First-principles data

Crystal  Case  Functional  Remark  Result
SnSSe (Se-Sn-S from the bottom) on SnS2 bilayer sliding from AbC AbC to AbC BcA stacking  site order bottom to top, uppercase = anion, coherently strained layers  LDA  not checked against measurements  maximum restoring shear stress for interlayer sliding away from AbC AbC stacking 574 MPa
SiH3Cl on Si-terminated NbSi2(10-12) with 7.8 preadsorbed CH3O per nm²  surface cell area 1.53 nm²  r2SCAN+rVV10//rev-vdW-DF2  the same calculation in rev-vdW-DF2 missed its lab check on clean surfaces; the surface itself rearranges; an adsorbed state may be short-lived; it may split as it lands  E_ad (negative = bound) -0.25 eV